ordered Sn1.25Ge0.75Te (Cm) | HSE06 (remark: doubtful: it includes the strain energy of another functional's geometry) | formation energy 0.05 eV atom⁻¹
V6Ga2C, (101) film, about 9 Å thick (on the ordered crystal's own axes), with Nb for the outermost V | GGA-PBEsol | work function 3.98 eV
ordered Sr0.75Ca0.25S (Cmmm), N dopant on a S site (N_S) (next to 1 Ca and 5 Sr), on 1 of 16 sublattice sites | HSE06 | calculated widest gap in the density of states around EF 2.198 eV | calculated occupied-unoccupied gap 2.198 eV | total spin magnetic moment of the cell 1 Bohr magnetons
AuBaMg2(11-20) surface (R3m), film thickness 9.6 Å | WC | density of states N(E) averaged over approximately EF ± 0.2 eV 0.789 states/eV per atom